Calculations on the (100) face of LuSeO3F in P2_1/m (8.5 Å thick film) with HSE06 yield an ionization potential of 8.33 eV.
Calculations on the (010) face of Ca4PBr5 in C2/m (4.2 Å thick film) with LDA yield an ionization potential of 4.97 eV.
With HISS, we obtain for the (001) face of Li2O in P4_2/mnm (18.4 Å thick film) an ionization potential of 6.39 eV.
With r2SCAN+rVV10, we obtain for the (010) face of WZrMn2O8 in Cmmm (7.0 Å thick film) (remark: not the ground state) an ionization potential of 6.71 eV.